Simulation summary

Sr2MnReSb4 (I-4m2)
functional: PET-OMat-S (machine-learned potential)
formation energy: -0.32 eV/atom

Fe5Pt2Ni3 (P4/mmm), (001)-plane biaxial strain: +0.5%
functional: PET-OMat-S (machine-learned potential)
energy relative to the unstrained cell: 0.510 meV/atom
mean in-plane stress, positive in tension: 1.333 GPa

ZrGeSi (F222)
functional: PET-OMat-S (machine-learned potential)
formation energy: -0.55 eV/atom

ScAlIn2O6 (R3), -1.2% biaxial strain in the (10-10) plane
functional: PET-OMAD-S (machine-learned potential)
energy relative to the unstrained cell: 2.750 meV/atom
mean in-plane stress, positive in tension: -3.302 GPa

CuIn2SnO6 (P-6m2)
functional: PBE
volume: 13.0 Å³/atom

Hf5S6Se4 (Cm), biaxially strained by -3% in the (001) plane, cell otherwise fixed
functional: rev-vdW-DF2
remark: doubtful: the gap is so narrow that the bands may be inverted
hole mass (harmonic mean over directions): 0.262 m_e

Re3Cr3Pt2 (Amm2)
functional: PET-OMat-S (machine-learned potential)
bulk modulus: 258 GPa

SnOS (P213)
functional: MACE-MPA-0 (machine-learned potential)
shear modulus (Hill average): 10.42 GPa
Young's modulus (Hill average): 30.07 GPa
elastic constant C11: 123.9 GPa
elastic constant C12: 70.27 GPa
elastic constant C44: 4.85 GPa
Poisson's ratio (Hill average): 0.443